Within PBEsol (partly with r2SCAN force constants) + T-matrix and Boltzmann transport, interstitial B in C (space group Fd-3m) (charge +1, no free-carrier scattering, 1e20 defects/cm³) (remark: the same calculation in r2SCAN missed its lab check on dopants that give free carriers; from a small supercell, whose images affect the defect strongly) is found to have an average phonon-defect scattering rate at 4 THz due to force-constant changes only of 4.9 ns⁻¹, an average phonon-defect scattering rate at 6 THz due to force-constant changes only of 47 ns⁻¹, an average phonon-defect scattering rate at 8 THz due to force-constant changes only of 250 ns⁻¹, an average phonon-defect scattering rate at 12 THz due to force-constant changes only of 230 ns⁻¹, an average phonon-defect scattering rate at 16 THz due to force-constant changes only of 140 ns⁻¹ and an average phonon-defect scattering rate at 24 THz due to force-constant changes only of 100 ns⁻¹.

S incorporated on the P sublattice in zinc-blende gallium phosphide (q = +1, defect density 1×10²⁰ cm⁻³, without phonon-carrier scattering) was studied in PBEsol (partly with r2SCAN force constants) + T-matrix and Boltzmann transport (remark: the same calculation in r2SCAN missed its lab check on dopants that give free carriers; the defect's scattering is probably a little low), where its average phonon-defect scattering rate at 0.5 THz due to force-constant changes only equals 0.0011 ns⁻¹, its average phonon-defect scattering rate at 1 THz due to force-constant changes only equals 0.022 ns⁻¹, its average phonon-defect scattering rate at 1.5 THz due to force-constant changes only equals 0.19 ns⁻¹, its average phonon-defect scattering rate at 2 THz due to force-constant changes only equals 1.6 ns⁻¹ and its average phonon-defect scattering rate at 3 THz due to force-constant changes only equals 16 ns⁻¹.

N incorporated on the As sublattice in cubic boron arsenide (space group No. 216) (charge state -1, 1 unpaired electron, off-center N, free-carrier scattering neglected, defect concentration 1×10²⁰ cm⁻³) was studied in HSE06 (partly with r2SCAN force constants) + T-matrix and Boltzmann transport (remark: the same calculation in r2SCAN missed its lab check on dopants that give free carriers; leaves out scattering by the defect's spin or reorientation; from a small supercell, whose images affect the defect strongly), where its average phonon-defect scattering rate at 1.5 THz due to force-constant changes only equals 0.38 ns⁻¹, its average phonon-defect scattering rate at 2 THz due to force-constant changes only equals 1.3 ns⁻¹, its average phonon-defect scattering rate at 3 THz due to force-constant changes only equals 11 ns⁻¹, its average phonon-defect scattering rate at 4 THz due to force-constant changes only equals 63 ns⁻¹, its average phonon-defect scattering rate at 6 THz due to force-constant changes only equals 54 ns⁻¹ and its average phonon-defect scattering rate at 8 THz due to force-constant changes only equals 61 ns⁻¹.

Sb on Al's site in wurtzite AlN (space group P63mc) (charge +2, no free-carrier scattering, 1e20 defects/cm³) was studied in PBEsol (partly with r2SCAN force constants) + T-matrix and Boltzmann transport (remark: the same calculation in r2SCAN missed its lab check on dopants that give free carriers; the defect's scattering is probably a little low), where its average phonon-defect scattering rate at 2 THz due to force-constant changes only equals 0.15 ns⁻¹, its average phonon-defect scattering rate at 3 THz due to force-constant changes only equals 0.93 ns⁻¹, its average phonon-defect scattering rate at 4 THz due to force-constant changes only equals 3.0 ns⁻¹, its average phonon-defect scattering rate at 6 THz due to force-constant changes only equals 27 ns⁻¹, its average phonon-defect scattering rate at 8 THz due to force-constant changes only equals 54 ns⁻¹ and its average phonon-defect scattering rate at 12 THz due to force-constant changes only equals 33 ns⁻¹.

W on C's site in 3C-SiC (space group F-43m) (charge +2, W relaxed off the site, no free-carrier scattering, 1e20 defects/cm³) was studied in HSE06 (partly with r2SCAN force constants) + T-matrix and Boltzmann transport (remark: the same calculation in r2SCAN missed its lab check on dopants that give free carriers; the defect's scattering is probably a little low; from a small supercell, whose images affect the defect strongly), where its average phonon-defect scattering rate at 2 THz due to force-constant changes only equals 0.29 ns⁻¹, its average phonon-defect scattering rate at 3 THz due to force-constant changes only equals 1.7 ns⁻¹, its average phonon-defect scattering rate at 4 THz due to force-constant changes only equals 7.1 ns⁻¹, its average phonon-defect scattering rate at 6 THz due to force-constant changes only equals 140 ns⁻¹, its average phonon-defect scattering rate at 8 THz due to force-constant changes only equals 190 ns⁻¹ and its average phonon-defect scattering rate at 12 THz due to force-constant changes only equals 130 ns⁻¹.

Ti incorporated on the Si sublattice in β-silicon nitride (with 1 × 10²⁰ cm⁻³ of charge-neutral defects) was studied in PBEsol (partly with r2SCAN force constants) + T-matrix and Boltzmann transport (remark: the same calculation in r2SCAN missed its lab check; this method makes the pure crystal's conductivity far too high), where its average phonon-defect scattering rate at 2 THz due to force-constant changes only equals 0.70 ns⁻¹, its average phonon-defect scattering rate at 3 THz due to force-constant changes only equals 6.2 ns⁻¹, its average phonon-defect scattering rate at 4 THz due to force-constant changes only equals 11 ns⁻¹, its average phonon-defect scattering rate at 6 THz due to force-constant changes only equals 78 ns⁻¹, its average phonon-defect scattering rate at 8 THz due to force-constant changes only equals 86 ns⁻¹ and its average phonon-defect scattering rate at 12 THz due to force-constant changes only equals 58 ns⁻¹.

Cr incorporated on the Ga sublattice in monoclinic gallium oxide (1×10²⁰ cm⁻³ neutral defects on octahedrally coordinated Ga sites, 3 unpaired spins each) was studied in r2SCAN + T-matrix and Boltzmann transport (remark: this method missed its lab check; leaves out scattering by the defect's spin or reorientation; the longest shear waves are probably too slow), where its average phonon-defect scattering rate at 1 THz due to force-constant changes only equals 0.026 ns⁻¹.

C incorporated on the Al sublattice in sapphire (alumina) (1E20 defects/cm3 of charge +1, C relaxes away from the ideal site, phonon scattering by carriers not included) was studied in r2SCAN + T-matrix and Boltzmann transport (remark: this method missed its lab check on dopants that give free carriers; the defect's scattering is probably a little low), where its average phonon-defect scattering rate at 2 THz due to force-constant changes only equals 1.5 ns⁻¹, its average phonon-defect scattering rate at 3 THz due to force-constant changes only equals 7.7 ns⁻¹, its average phonon-defect scattering rate at 4 THz due to force-constant changes only equals 27 ns⁻¹, its average phonon-defect scattering rate at 6 THz due to force-constant changes only equals 210 ns⁻¹, its average phonon-defect scattering rate at 8 THz due to force-constant changes only equals 200 ns⁻¹ and its average phonon-defect scattering rate at 12 THz due to force-constant changes only equals 210 ns⁻¹.

Fe incorporated on the Sn sublattice in rutile tin dioxide (charge state +1, 3 unpaired electrons, free-carrier scattering neglected, defect concentration 1 × 10²⁰ cm⁻³) was studied in r2SCAN + T-matrix and Boltzmann transport (remark: this method missed its lab check on dopants that give free carriers; the defect's scattering is probably a little low; leaves out scattering by the defect's spin or reorientation; the change in the bonds probably reaches beyond the atoms calculated), where its average phonon-defect scattering rate at 1.5 THz due to force-constant changes only equals 0.33 ns⁻¹, its average phonon-defect scattering rate at 2 THz due to force-constant changes only equals 1.2 ns⁻¹, its average phonon-defect scattering rate at 3 THz due to force-constant changes only equals 25 ns⁻¹, its average phonon-defect scattering rate at 4 THz due to force-constant changes only equals 49 ns⁻¹, its average phonon-defect scattering rate at 6 THz due to force-constant changes only equals 57 ns⁻¹ and its average phonon-defect scattering rate at 8 THz due to force-constant changes only equals 96 ns⁻¹.

Cu on Al's site in zinc-blende AlAs (space group F-43m) (charge -2, no free-carrier scattering, 1e20 defects/cm³) was studied in HSE06 (partly with r2SCAN force constants) + T-matrix and Boltzmann transport (remark: the same calculation in r2SCAN missed its lab check on dopants that give free carriers; the defect's scattering is probably a little low), where its average phonon-defect scattering rate at 0.5 THz due to force-constant changes only equals 0.0075 ns⁻¹, its average phonon-defect scattering rate at 1 THz due to force-constant changes only equals 0.13 ns⁻¹, its average phonon-defect scattering rate at 1.5 THz due to force-constant changes only equals 0.88 ns⁻¹, its average phonon-defect scattering rate at 2 THz due to force-constant changes only equals 6.1 ns⁻¹, its average phonon-defect scattering rate at 3 THz due to force-constant changes only equals 62 ns⁻¹ and its average phonon-defect scattering rate at 4 THz due to force-constant changes only equals 51 ns⁻¹.

Within PBEsol (partly with r2SCAN force constants) + T-matrix and Boltzmann transport, Nb on In's site in ZnInGaO4 (space group R3m) (ordered model, charge +2, no free-carrier scattering, 1e20 defects/cm³) (remark: the same calculation in r2SCAN missed its lab check on dopants that give free carriers; the defect's scattering is probably a little low; the change in the bonds probably reaches beyond the atoms calculated; the real, disordered material conducts heat much less well) is found to have an average phonon-defect scattering rate at 0.5 THz due to force-constant changes only of 0.030 ns⁻¹, an average phonon-defect scattering rate at 1 THz due to force-constant changes only of 0.43 ns⁻¹, an average phonon-defect scattering rate at 1.5 THz due to force-constant changes only of 3.8 ns⁻¹, an average phonon-defect scattering rate at 2 THz due to force-constant changes only of 39 ns⁻¹, an average phonon-defect scattering rate at 3 THz due to force-constant changes only of 72 ns⁻¹ and an average phonon-defect scattering rate at 4 THz due to force-constant changes only of 80 ns⁻¹.

Within r2SCAN + T-matrix and Boltzmann transport, Al on Mg's site in MgO (space group Fm-3m) (charge +1, no free-carrier scattering, 1e20 defects/cm³) (remark: this method missed its lab check on dopants that give free carriers; the defect's scattering is probably a little low) is found to have an average phonon-defect scattering rate at 2 THz due to force-constant changes only of 0.039 ns⁻¹, an average phonon-defect scattering rate at 3 THz due to force-constant changes only of 0.20 ns⁻¹, an average phonon-defect scattering rate at 4 THz due to force-constant changes only of 0.68 ns⁻¹, an average phonon-defect scattering rate at 6 THz due to force-constant changes only of 8.7 ns⁻¹, an average phonon-defect scattering rate at 8 THz due to force-constant changes only of 54 ns⁻¹ and an average phonon-defect scattering rate at 12 THz due to force-constant changes only of 69 ns⁻¹.

C incorporated on the In sublattice in zinc-blende indium arsenide (q = +1, defect density 1×10²⁰ cm⁻³, without phonon-carrier scattering) was studied in HSE06 (partly with r2SCAN force constants) + T-matrix and Boltzmann transport (remark: the same calculation in r2SCAN missed its lab check on dopants that give free carriers; the defect's scattering is probably a little low; from a small supercell, whose images affect the defect strongly), where its average phonon-defect scattering rate at 0.5 THz due to force-constant changes only equals 0.042 ns⁻¹, its average phonon-defect scattering rate at 1 THz due to force-constant changes only equals 1.8 ns⁻¹, its average phonon-defect scattering rate at 1.5 THz due to force-constant changes only equals 29 ns⁻¹ and its average phonon-defect scattering rate at 2 THz due to force-constant changes only equals 70 ns⁻¹.

Cd incorporated on the Zn sublattice in zincite (zinc oxide) (with 1 × 10²⁰ cm⁻³ of charge-neutral defects) was studied in HSE06 (partly with r2SCAN force constants) + T-matrix and Boltzmann transport (remark: the same calculation in r2SCAN missed its lab check; the longest shear waves are probably too slow), where its average phonon-defect scattering rate at 0.5 THz due to force-constant changes only equals 0.012 ns⁻¹ and its average phonon-defect scattering rate at 1 THz due to force-constant changes only equals 0.16 ns⁻¹.

P incorporated on the N sublattice in c-boron nitride (with 1 × 10²⁰ cm⁻³ of charge-neutral defects) was studied in r2SCAN + T-matrix and Boltzmann transport (remark: this method missed its lab check), where its average phonon-defect scattering rate at 3 THz due to force-constant changes only equals 0.016 ns⁻¹, its average phonon-defect scattering rate at 4 THz due to force-constant changes only equals 0.051 ns⁻¹, its average phonon-defect scattering rate at 6 THz due to force-constant changes only equals 0.31 ns⁻¹, its average phonon-defect scattering rate at 8 THz due to force-constant changes only equals 1.2 ns⁻¹, its average phonon-defect scattering rate at 12 THz due to force-constant changes only equals 8.1 ns⁻¹ and its average phonon-defect scattering rate at 16 THz due to force-constant changes only equals 47 ns⁻¹.

C incorporated on the As sublattice in zinc-blende gallium arsenide (q = -1, defect density 1×10²⁰ cm⁻³, without phonon-carrier scattering) was studied in r2SCAN + T-matrix and Boltzmann transport (remark: this method missed its lab check on dopants that give free carriers; the defect's scattering is probably a little low), where its average phonon-defect scattering rate at 0.5 THz due to force-constant changes only equals 0.0037 ns⁻¹, its average phonon-defect scattering rate at 1 THz due to force-constant changes only equals 0.11 ns⁻¹, its average phonon-defect scattering rate at 1.5 THz due to force-constant changes only equals 1.2 ns⁻¹, its average phonon-defect scattering rate at 2 THz due to force-constant changes only equals 11 ns⁻¹, its average phonon-defect scattering rate at 3 THz due to force-constant changes only equals 68 ns⁻¹ and its average phonon-defect scattering rate at 4 THz due to force-constant changes only equals 13 ns⁻¹.